Calculated properties

Within r2SCAN+rVV10, Ta3S2 (I4/mmm) is found to have a ΔHf of -0.75 eV per atom.

SrGe(BO3)2 (R-3) was studied in r2SCAN, where its elastic shear modulus equals 63 GPa and its modulus of elasticity in tension equals 163 GPa.

Within r2SCAN, Sr5Cr3F19 (P1) is found to have a ρ_calc of 4.29 g/cm³, an energy relative to competing phases of 4 meV/atom and a cohesive energy of 5.08 eV per atom.

CuV4O11 (Cm) was studied in HSE06, where its calculated direct gap Eg^dir equals 2.98 eV, its ρ_calc equals 3.84 g/cm³ and its energy relative to competing phases equals 60 meV/atom.

CoSeO4·5H2O (P-1) was studied in the RPA on the spins' coupling (on r2SCAN+U's orbitals) (remark: too small to rank the orders), where its E_AFM − EFM (RPA) equals 0.0 meV per magnetic atom.

Ba2Mg3H10 (C2/m) was studied in diffusion Monte Carlo on cohesion (with LDA's fixed nodes), where its cohesive energy E_coh from diffusion quantum Monte Carlo equals 2.58 eV per atom.

Within PBEsol, NiIrSi (Pnma) is found to have an elastic shear modulus of 80 GPa and a modulus of elasticity in tension of 218 GPa.

Within r2SCAN, Sr2Cu6P5 (I4/mmm) is found to have a magnetic moment of 0.00 Bohr magnetons per atom.